DFT-PBEsol run on amorphous InGaZnO4 with 6.9 OH per nm², band of the O-H stretch of OH bonded to Ga (one mode per cell) at the reacting site after the step O-HfCl3* + H2O → O-HfCl2(OH)* + HCl (earlier: HfCl4 binds at O-H and loses Cl as HCl), 1.2 nm² cell (remark: not checked against measurements; one small patch, and a learned potential made the glass; other bonds also changed, which the equation doesn't show; the product may have lower forms; rough, from few k-points) finished: IR intensity per cell summed over both in-plane directions = 31 km/mol
optB88-vdW//rev-vdW-DF2 run on reaction 2 HfCp2Cl2(g) + 1/2 H2(g) + 2 SiH4(g) → HfSi2(s) + HfCl4(g) + 17/2 C2H2(g) + 3 CH4(g) (remark: this method missed its lab check, putting depositions too far uphill) finished: reaction energy (electronic) = 17.02 eV, ΔrG at 200 °C, pi = 1 bar for every gas = 10.24 eV, ΔrG at 300 °C, pi = 1 bar for every gas = 8.89 eV, ΔrG at 400 °C, pi = 1 bar for every gas = 7.53 eV
r2SCAN+rVV10 run on a-HfO2 terminated by OH at an areal density of 6.7 nm⁻², band of the O-H stretch of OH bonded to two Hf (2 modes per cell) at the reacting site after the step O-H* + O-HfCl3* → (O)2HfCl2* + HCl (earlier: HfCl4 binds at O-H and loses Cl as HCl), cell area 1.2 nm² (remark: such values missed their lab check in r2SCAN+rVV10; one small patch, and a learned potential made the glass; the product may have lower forms) finished: harmonic vibrational frequency of the band's lowest mode = 3774 1/cm, highest harmonic frequency in the band = 3793 1/cm
r2SCAN on HSE06 geometries run on beta-gallium(III) oxide (space group #12), gallium self-interstitial next to nitrogen incorporated on the oxygen sublattice, net charge +1, electron spin 1/2, host O site with 3 bonds to Ga averaging 1.87 Å, symmetry close to Cs (remark: this charge is never the stable one) finished: sum of Ga atomic spin populations = 0.49 electrons, sum of N atomic spin populations = 0.00 electrons, sum of O atomic spin populations = 0.51 electrons